Formula	Space group	System	Theory	Work function φ [eV]
Ru3Ir	P-6m2, no. 187	(11-20)-oriented surface, film thickness 6.7 Å	vdW-DF-cx	4.4